First-principles data

1. tetragonal Al$_{3}$Co (P4/mmm): EAM (force field) lowest zone-center optical phonon frequency (negative if imaginary) 134.4 cm^-1
2. monoclinic MoW$_{2}$Ta (P2/m): MACE-MPA-0 (machine-learned potential) lowest zone-center optical phonon frequency (negative if imaginary) 139.3 cm^-1
3. trigonal V$_{2}$N (P$\bar{3}$m1): r2SCAN meta-GGA lowest zone-center optical phonon frequency (negative if imaginary) 214.4 cm^-1
4. cubic SnTiBa$_{2}$O$_{6}$ (Fm$\bar{3}$m): DFT (PBEsol) (remark: doubtful) lowest zone-center optical phonon frequency (negative if imaginary) 122.5 cm^-1
5. 1T-HfS$_{2}$: vdW-DF2 lowest zone-center optical phonon frequency (negative if imaginary) 110.3 cm^-1
6. trigonal Hg$_{3}$S$_{2}$Se (P3m1): PW91 lowest zone-center optical phonon frequency (negative if imaginary) 20.06 cm^-1
7. tetragonal ZrNbSr$_{2}$O$_{6}$ (P4/mmm): SevenNet-0 (machine-learned potential) lowest zone-center optical phonon frequency (negative if imaginary) -38.49 cm^-1
8. TiSSe, isolated sheet: r2SCAN meta-GGA lowest zone-center optical phonon frequency (negative if imaginary) 123.6 cm^-1
9. trigonal Pb$_{3}$SSe$_{2}$ (P$\bar{3}$m1): DFT (PBE) lowest zone-center optical phonon frequency (negative if imaginary) 39.75 cm^-1
10. AgAu4In (P-6m2): MACE-MPA-0 (machine-learned potential) lowest zone-center optical phonon frequency (negative if imaginary) -34.07 cm^-1
11. Al3P2As (I-4m2): PBE+D4 lowest zone-center optical phonon frequency (negative if imaginary) 105.2 cm^-1
12. trigonal Mg$_{5}$CoO$_{6}$ (P3m1): CHGNet 0.3.0 (machine-learned potential) lowest zone-center optical phonon frequency (negative if imaginary) 64.04 cm^-1
13. NiMo (P4/mmm): DFT (PBE) lowest zone-center optical phonon frequency (negative if imaginary) 174.8 cm^-1
14. trigonal Co$_{2}$VSi$_{6}$ (P$\bar{3}$m1): MACE-MPA-0 (machine-learned potential) lowest zone-center optical phonon frequency (negative if imaginary) 119.8 cm^-1
15. Ga3AlAs4 (P-4m2): DFT-LDA lowest zone-center optical phonon frequency (negative if imaginary) 62.19 cm^-1
16. 2H-SnS$_{2}$: PBEsol+D3 lowest zone-center optical phonon frequency (negative if imaginary) 207.8 cm^-1
17. orthorhombic TaHfSi (Pnma): PET-OMat-S (machine-learned potential) lowest zone-center optical phonon frequency (negative if imaginary) 86.49 cm^-1
18. fluorite-type CoSi$_{2}$, -4.5% biaxial strain in the (001) plane: AM05 lowest zone-center optical phonon frequency (negative if imaginary) 313.2 cm^-1
19. t-HfO$_{2}$, at 12 GPa: PET-OMat-S+D3(BJ) (machine-learned potential) lowest zone-center optical phonon frequency (negative if imaginary) 118.9 cm^-1
20. wurtzite AlN (P6$_{3}$mc), +0.75% biaxial strain in the (0001) plane: DFT (PBE) lowest zone-center optical phonon frequency (negative if imaginary) 239.8 cm^-1, mean electronic dielectric constant ε$_{∞}$ 4.563 [experiment: unstrained AlN (P63mc): electronic permittivity 4.6]
21. EuRu4P12 (Im-3): MACE-MPA-0 (machine-learned potential) lowest zone-center optical phonon frequency (negative if imaginary) 57.91 cm^-1
22. cubic AlLaO$_{3}$, +2.4% biaxial strain in the (001) plane: CHGNet 0.3.0 (machine-learned potential) lowest zone-center optical phonon frequency (negative if imaginary) -72.46 cm^-1
23. monoclinic V$_{2}$WHfO$_{8}$ (P2): PET-OMat-S (machine-learned potential) lowest zone-center optical phonon frequency (negative if imaginary) 109.3 cm^-1
24. orthorhombic CrNb$_{2}$Si$_{6}$ (C222): MACE-MPA-0 (machine-learned potential) lowest zone-center optical phonon frequency (negative if imaginary) 168.9 cm^-1